Calculated properties

full-Heusler VRu2Si
functional: HSE
remark: not the ground state
electronic DOS in a window of about ±0.2 eV centered on the Fermi energy: 0.424 states/eV per atom
spin polarization P close to the Fermi level: 99.37 %
maximum local spin moment: 1.141 Bohr magnetons

CrNbWN3 (P3m1)
functional: r²SCAN
remark: not the ground state; doubtful
electronic DOS in a window of about ±0.2 eV centered on the Fermi energy: 0.618 states/eV per atom